4H-SiC (P63mc), Mg on Si's site next to N on C's site, 4H polytype, charge 0, spin 1/2, on the hexagonal site of C and the quasi-cubic site of Si, about C1 symmetry, nucleus: C with 3 Si at 1.85 to 1.87 Å and 1 Mg at 2.18 Å, with the most spin / DFT-HSE06 / principal ¹³C hyperfine value (smallest in size) -5.65 MHz / principal ¹³C hyperfine value (middle in size) -5.69 MHz / principal ¹³C hyperfine value (largest in size) 149 MHz / core-polarization part of the isotropic ¹³C hyperfine coupling -59.1 MHz